Computed values

r2SCAN with half a core hole gives an O atom (neighbours Zn at 1.94 Å (which has 4 O), Ga at 1.99 Å (4 O), In at 2.10 Å (4 O), Zn at 2.11 Å (5 O); 2.41 Å from the defect) at an O vacancy (charge +2; the missing O was bonded to 1 In, 1 Ga and 1 Zn; nearest metals Zn at 2.5 Å, In at 2.8 Å, Ga at 2.9 Å, Ga at 3.2 Å and Zn at 3.3 Å) in amorphous In-Ga-Zn oxide (In:Ga:Zn = 1:2:1) (remark: such values missed their lab check; a learned potential made the glass) a defect-induced shift of the same atom's O K-edge onset of -0.31 eV and a ΔE_centroid (O K-edge XAS, relative to the same atom without the defect) of -0.27 eV. r2SCAN with half a core hole gives an O atom (neighbours Ga at 1.90 Å (which has 5 O), Zn at 1.93 Å (4 O), Zn at 1.97 Å (5 O), In at 2.64 Å (5 O); 2.66 Å from the defect) at an O vacancy (charge +2; the missing O was bonded to 2 In, 1 Ga and 1 Zn; nearest metals In at 2.4 Å, In at 2.5 Å, Ga at 2.6 Å, Zn at 2.9 Å and Zn at 3.0 Å) in amorphous In-Ga-Zn oxide (In:Ga:Zn = 3:2:1) (remark: such values missed their lab check; a learned potential made the glass) a defect-induced shift of the same atom's O K-edge onset of -0.68 eV and a ΔE_centroid (O K-edge XAS, relative to the same atom without the defect) of -0.12 eV. r2SCAN with half a core hole gives an O atom (neighbours Ga at 1.81 Å (which has 3 O), Ga at 1.85 Å (4 O), Zn at 1.92 Å (3 O); 2.54 Å from the defect) at an O vacancy (charge 0; the missing O was bonded to 3 Ga and 1 Zn; nearest metals Ga at 1.6 Å, Ga at 1.7 Å, Ga at 2.1 Å, Zn at 2.4 Å and Ga at 3.1 Å) in amorphous oxide of Ga and Zn in the atomic ratio 1:2 (remark: such values missed their lab check; a learned potential made the glass) a defect-induced shift of the same atom's O K-edge onset of -0.85 eV and a ΔE_centroid (O K-edge XAS, relative to the same atom without the defect) of -0.16 eV. LAK with a full core hole on r2SCAN geometries gives an O atom (of a hydroxyl; neighbours Zn at 1.94 Å (which has 4 O), Zn at 2.05 Å (4 O), Zn at 2.07 Å (4 O); H at 1.003 Å; 1.0 Å from the defect) at interstitial H (charge +1; as a hydroxyl; nearest metals Zn at 2.4 Å, Zn at 2.4 Å, Zn at 2.6 Å, Zn at 2.8 Å and Zn at 2.8 Å) in amorphous oxide of Ga and Zn in the atomic ratio 1:5 (remark: such values missed their lab check; a learned potential made the glass; includes a lasting rearrangement of the glass) a defect-induced shift of the same atom's O K-edge onset of 1.92 eV and a ΔE_centroid (O K-edge XAS, relative to the same atom without the defect) of 0.96 eV.